Computed values

Compound	Symmetry	Case	Theory	Semilocal ionisation energy [eV]	Semilocal electron affinity [eV]
Si5O(AsO4)6(10-14) slab	R-3	against: CdTe	r2SCAN+rVV10	10.00	5.44
Nb2Mo2O11(001) slab	C2/m	-	r2SCAN+rVV10	8.63	6.50